Computed values

C2 Nb1 Ta1 [P-1], neutral interstitial H atom, 32-atom cell
functional: DFT-r2SCAN
near-Fermi-level density of states (DOS, window half-width ≈ 0.4 eV): 0.301 states/eV per atom

Al5 Ru6 Ta1 [Cmmm], neutral Ru-site vacancy (next to 7 Al, 6 Ru and 1 Ta), 36-atom cell, from the pure elements
functional: DFT-HSE06
remark: doubtful: it includes the strain energy of another functional's geometry
E_form: 2.3 eV

Al1 Ge1 O3 (10-10) [P-31m], 16.8 Å film
functional: DFT-HSE06
computed Eg: 4.7 eV

Ba1 Ir2 Sn2 [Fddd]
functional: PET-OMAD-S (machine-learned potential)
remark: without LO-TO splitting
highest-frequency Γ mode without LO–TO splitting: 230 1/cm

C4 Hf1 N1 Zr4 (110) [I4/mmm], 4.6 Å film
functional: DFT-r2SCAN
near-Fermi-level density of states (DOS, window half-width ≈ 0.2 eV): 0.262 states/eV per atom

Mg3ZrAu2 [Pmc21], (110) surface, 12.1 Å film
functional: HISS
near-Fermi-level density of states (DOS, window half-width ≈ 0.2 eV): 0.419 states/eV per atom

Ga5 Mn1 Zr1 [P4/mmm]
functional: PBEsol+DMFT
largest long-lived d-shell local moment in the paramagnetic state: 1.655 μ_B
maximum short-time (τ = 0) d-shell moment: 2.426 μ_B

Al1 Pt9 Ta2 [P4/mmm], Ti replacing Ta, 1 in 4
functional: r2SCAN+D3(BJ)
near-Fermi-level density of states (DOS, window half-width ≈ 0.4 eV): 0.522 states/eV per atom

Al3 As5 In2 [Cm]
functional: PET-MAD-S 1.6 (machine-learned potential)
θD from elastic constants: 308.6 K

Al1 Ir2 Zn1, (110) thin film, about 13 Å thick, with Sc for the outermost Ir
functional: DFT-HSE06
computed Eg: 0.0 eV

As1 O5 Ta1 (100) [P4/n], 10.0 Å film
functional: DFT-HSE06
computed Eg: 4.0 eV

Al2 Co3 Mg1, (110) thin film, about 8 Å thick, with Ga for the outermost Al
functional: DFT-HSE06
near-Fermi-level density of states (DOS, window half-width ≈ 0.2 eV): 0.181 states/eV per atom
degree of spin polarisation around EF: 24.49 %
largest single-site spin moment (m_max): 1.907 μ_B

Ag6 O8 S1 Si1 [I41/amd], Na replacing Ag (5-fold site), 1 in 12
functional: DFT-HSE06
computed ε(lowest unoccupied) − ε(highest occupied): 1.315 eV

SrCa2Pd2 [P4/mbm], Au substituting for Pd, 1 in 12
functional: DFT-PBEsol
near-Fermi-level density of states (DOS, window half-width ≈ 0.4 eV): 0.447 states/eV per atom

Ag9 In2 Zn1 [P4/mmm], Au replacing In, 1 in 4
functional: DFT-HSE06
near-Fermi-level density of states (DOS, window half-width ≈ 0.4 eV): 0.245 states/eV per atom

As2 Au1 Cs3 K2, (11-20) thin film, about 9 Å thick (on the ordered crystal's own axes), with In for the outermost Au
functional: DFT-r2SCAN
electron affinity (EA): 2.4 eV